Compound & Space group & Case & Method & Remark & Result & lab value \\
\hline
stannite Cu2ZnGeSe4 & I-42m & Na substituting for Cu, 1 in 8 & r2SCAN0 & doubtful & calculated largest eigenvalue gap in the neighborhood of the Fermi level 1.904 eV & undoped Cu2ZnGeSe4 (phase not stated): band gap = 1.63 eV (direct) \\
anti-ReO3 Cu3N & - & Co_Cu defect, 1 out of 24 & HISS & - & calculated largest eigenvalue gap in the neighborhood of the Fermi level 1.055 eV; calculated HOMO-LUMO energy gap ΔEHL 1.055 eV; cell spin magnetic moment 2 μB; highest spin moment of any atom 1.865 μB & undoped Cu3N (anti-ReO3, Pm-3m): optical gap = 1.92 eV (UV-vis absorption) \\